First-principles data

1. CdPt<sub>5</sub>P [#123], Ga<sub>Cd</sub>, 1 in 4: rVV10 density of states within about 0.4 eV of the Fermi level 0.427 states/eV per atom
2. D019 Ir<sub>3</sub>Mo, Y<sub>Ir</sub>, 1 in 18: vdW-DF3-opt1 density of states within about 0.4 eV of the Fermi level 0.739 states/eV per atom
3. MoTaS<sub>3</sub>Se [#164]: rev-vdW-DF2 density of states within about 0.4 eV of the Fermi level 0.331 states/eV per atom
4. Cu<sub>2</sub>Ca<sub>3</sub>O<sub>4</sub>Br<sub>2</sub> [#139], Cl<sub>Br</sub>, 25% Cl: TM density of states within about 0.4 eV of the Fermi level 0.146 states/eV per atom
5. V<sub>2</sub>TiSb [#131], neutral vanadium on the Ti site, 32-atom cell: r2SCAN meta-GGA density of states within about 0.4 eV of the Fermi level 1.102 states/eV per atom
6. Ga<sub>3</sub>InAu<sub>4</sub>Sr<sub>2</sub> [#115], V<sub>Ga</sub><sup>0</sup> (4-fold site), 30-atom cell: DFT (PBEsol) density of states within about 0.4 eV of the Fermi level 0.462 states/eV per atom
7. ZrVN2 [I41/amd], Cr substituting for V, 1 in 8: r2SCAN meta-GGA (remark: not the ground state) density of states within about 0.4 eV of the Fermi level 0.445 states/eV per atom, spin polarisation near the Fermi level 48.53 %, net spin moment of the cell 17.91 μB, largest spin moment on one atom 2.560 μB
8. AlPdSrBa [#160], In<sub>Al</sub>, 1 in 7: HSE12s density of states within about 0.4 eV of the Fermi level 0.782 states/eV per atom
9. Mo<sub>5</sub>W<sub>7</sub> [#65], Re<sub>W</sub> (site 2 of 3), 1 in 14: r2SCAN meta-GGA density of states within about 0.4 eV of the Fermi level 0.543 states/eV per atom
10. Sr3TiRuO7 [I4mm], neutral Sr vacancy (site 1 of 3), 48-atom cell: EV93 density of states within about 0.4 eV of the Fermi level 0.337 states/eV per atom, spin polarisation near the Fermi level -2.63 %, net spin moment of the cell 5.105 μB, largest spin moment on one atom 1.320 μB
11. CuIrCa<sub>2</sub>N [#123], V<sub>N</sub><sup>0</sup>, 30-atom cell: DFT (PBEsol) density of states within about 0.4 eV of the Fermi level 0.381 states/eV per atom
12. Au<sub>4</sub>VSc [#123]: r2SCAN meta-GGA density of states within about 0.4 eV of the Fermi level 0.461 states/eV per atom, spin polarisation near the Fermi level 30.62 %, largest spin moment on one atom 2.123 μB
13. Ti4Co7Ge6 [Im-3m], Bi substituting for Ge, 1 in 12: HSE06 hybrid DFT density of states within about 0.4 eV of the Fermi level 0.496 states/eV per atom
14. V4Pt5Pd [P4/mmm]: mBEEF density of states within about 0.4 eV of the Fermi level 0.689 states/eV per atom
15. Mo3CAs [Cmcm]: DFT (PBEsol) density of states within about 0.4 eV of the Fermi level 0.718 states/eV per atom
16. Sn<sub>3</sub>RuY [#107], Sc<sub>Y</sub>, 1 in 5: TM density of states within about 0.4 eV of the Fermi level 0.430 states/eV per atom
17. Nb2TaVGe4Sb4 [I4mm]: r2SCAN meta-GGA density of states within about 0.4 eV of the Fermi level 0.268 states/eV per atom, energy of mixing from NbVGe2Sb2 and NbTaGe2Sb2 in the P4mm structure 5.146 meV/atom
18. TiHfN<sub>2</sub> [#166], Se<sub>N</sub>, 1 in 14: HSE06 hybrid DFT density of states within about 0.4 eV of the Fermi level 0.302 states/eV per atom
19. 211 MAX phase vanadium aluminium carbide, Sb<sub>Al</sub>, 1 in 8: vdW-DF2 density of states within about 0.4 eV of the Fermi level 0.606 states/eV per atom
20. Sn<sub>2</sub>TaBa<sub>3</sub>O<sub>9</sub> [#123], F<sub>O</sub> (site 4 of 4), 1 in 18: HSE06 hybrid DFT density of states within about 0.4 eV of the Fermi level 0.080 states/eV per atom
21. Ru<sub>2</sub>SrGeP [#107], Ca<sub>Sr</sub>, 20% Ca: r2SCAN meta-GGA density of states within about 0.4 eV of the Fermi level 0.431 states/eV per atom
22. CaBSi [P-6m2], C substituting for B, 8.33% C: MN12-SX density of states within about 0.4 eV of the Fermi level 0.253 states/eV per atom
23. Mo<sub>2</sub>W<sub>5</sub>Nb [#139], V<sub>W</sub><sup>0</sup> (next to 8 W), 32-atom cell: HSE06 hybrid DFT density of states within about 0.4 eV of the Fermi level 0.409 states/eV per atom
24. PtCoGe<sub>4</sub> [#166], Ga<sub>Pt</sub>, 1 in 4: DFT (PBEsol) density of states within about 0.4 eV of the Fermi level 0.391 states/eV per atom